Simulation summary

We ran TASK on the cubic intermetallic BaCd(110) surface (No. 221) (d<sub>slab</sub> = 14.7 Å) and found that its calculated band gap is 0.00 eV.

We ran PBEsol on trigonal magnesium zirconium antimonide MgZrSb<sub>2</sub> (No. 164) (remark: without LO-TO splitting) and found that its highest zone-center phonon frequency is 245 cm⁻¹.

When a neutral Pt vacancy in TiTcPtAl (F-43m) (32-atom cell) is calculated with HSE06, the calculated widest gap near the Fermi level is 0.482 eV and the calculated gap between filled and empty levels is 0.000 eV.

We ran r2SCANh on a V<sub>Sc</sub>[0] center (site 4 of 5) in rhombohedral yttrium scandium indium nitride YSc<sub>5</sub>InN<sub>7</sub> (No. 160) (42-atom simulation cell) and found that its calculated gap between filled and empty levels is 0.000 eV.

When monoclinic Bi<sub>2</sub>O<sub>2</sub>Se (No. 15) is calculated with vdW-DF2, the calculated band gap is 1.31 eV.

We ran r2SCAN on a V<sub>Ca</sub>[0] center in cubic calcium lanthanum selenide CaLa<sub>3</sub>Se<sub>4</sub> (No. 221) (32-atom cell, chemical potentials of the pure elements) and found that its formation energy is 1.34 eV.

When a Ga<sub>Al</sub> center in monoclinic intermetallic Ag<sub>3</sub>Al (No. 12) (1 of 8 replaced) is calculated with HSE06 (remark: doubtful: it includes the strain energy of another functional's geometry), the substitution energy is 0.16 eV.

We ran r2SCAN on the hexagonal Pd<sub>3</sub>Ni<sub>3</sub>Ge<sub>2</sub>Si(10-10) surface (No. 189) (d<sub>slab</sub> = 5.4 Å) and found that its density of states within about 0.2 eV of the Fermi level is 0.477 states/eV per atom.